Computed values

Calculations on an O atom (bonded to 4 Ga; to 3 Ga without the defect; 3.77 Å from the defect) at an O vacancy holding one H (charge -1; as H on metal; the missing O was bonded to 3 Ga; nearest metals Ga at 1.7 Å, Ga at 1.9 Å, Ga at 2.2 Å, Ga at 2.7 Å and Ga at 3.2 Å) in Ga$_2$O$_3$ in the amorphous phase with r2SCAN (remark: such values missed their lab check; a learned potential made the glass; metals trap two of the electrons, and in HSE06 such forms are almost never as stable as charge +1) yield an electric quadrupole coupling constant C_Q of the O-17 nucleus of -3.26 MHz and an electric field gradient asymmetry parameter of 0.75.
Calculations on the etch step (*Si)(*SiH)SiF2 + H2O(g) → (*SiH)SiF2(OH) + *SiH (H2O breaking the Si-Si back bond; once the site has reacted with 1 HF) on (110)-oriented silicon in which every top surface atom carries one H atom (cell area 1.25 nm²) with HSE06-D3(BJ)//r²SCAN+rVV10 (remark: not checked against measurements) yield an E$_{ads}$ = E(surface + reactant) − E(surface) − E(reactant) of -0.21 eV and a product energy relative to the separated reactants of -1.40 eV.